Mn4NiO8 in R-3m, rhombohedral | r2SCAN+rVV10 | net magnetic moment μ 0.46 μB/atom
BiLaOSe2 in P4/nmm, tetragonal | HSE06+D3 | net magnetic moment μ 0.00 μB/atom
OsSbS in P21/c | r2SCAN | net magnetic moment μ 0.00 μB/atom
SrTiF6 in Fm-3m | PBE0 | net magnetic moment μ 0.00 μB/atom
Na3Tl5S8 in P422 | r2SCAN | net magnetic moment μ 0.00 μB/atom
Hg5KCl11 in C2/m, monoclinic | r2SCAN+D3 | net magnetic moment μ 0.00 μB/atom
TaGaO4 in P21, monoclinic | r2SCAN+rVV10 | net magnetic moment μ 0.00 μB/atom
CaMn2N2 in I4/mmm | r2SCAN+rVV10 | net magnetic moment μ 0.00 μB/atom
NbCoBa4O8 in Cmmm, orthorhombic | r2SCAN | net magnetic moment μ 0.00 μB/atom
ZnRu2O6 in P42/mnm | r2SCAN | net magnetic moment μ 0.00 μB/atom
CaMnO3 in Imma | r2SCAN+U | net magnetic moment μ 0.00 μB/atom
Ni8Zn2Ga3Ge3 in R3 | PBE | net magnetic moment μ 0.00 μB/atom
FeCl3 in R-3c, rhombohedral | r2SCANh | net magnetic moment μ 0.00 μB/atom
LuHf3Ti2 in P-62m | r2SCAN | net magnetic moment μ 0.00 μB/atom
RaTiO3 in Pm-3m | r2SCANh | net magnetic moment μ 0.00 μB/atom
B2 AlPd | r2SCAN | net magnetic moment μ 0.00 μB/atom
Cu6SI4 in P3m1, trigonal | r2SCAN+D3 | net magnetic moment μ 0.00 μB/atom
NaTaO2 in P63/mmc | r2SCAN | net magnetic moment μ 0.00 μB/atom
AgMgLa in P-62m, hexagonal | PBE | net magnetic moment μ 0.00 μB/atom
Mn2VB2C in Cmmm, orthorhombic | PBE | net magnetic moment μ 0.00 μB/atom
MnVB2O6 in P-1, triclinic | r2SCAN+U | net magnetic moment μ 0.00 μB/atom
La2AuO2F3 in C2/m | HSE06 | net magnetic moment μ 0.00 μB/atom
Ca2Mn2AsBr5 in P-3m1 | r2SCAN+U+rVV10 | net magnetic moment μ 0.00 μB/atom
Au4CuTaHf4 in P4/n, tetragonal | PBE | net magnetic moment μ 0.00 μB/atom
GaNiMn in P4/nmm, tetragonal | r2SCAN | net magnetic moment μ 0.00 μB/atom
CdPtScLi in F-43m, cubic | r2SCAN | net magnetic moment μ 0.00 μB/atom
Ni2La2Br in P-6m2, hexagonal | PBE | net magnetic moment μ 0.00 μB/atom
Mn4CaO5 in I4/m, tetragonal | r2SCAN+U | net magnetic moment μ 0.00 μB/atom
LiCrTiO4 in Imma | r2SCAN | net magnetic moment μ 0.00 μB/atom
HfK2F6 in Cmcm, orthorhombic | PBE | net magnetic moment μ 0.00 μB/atom
HfRbFrF6 in R3, rhombohedral | PBEsol | net magnetic moment μ 0.00 μB/atom
V2Li3O5 in P1, triclinic | r2SCAN+U | net magnetic moment μ 0.00 μB/atom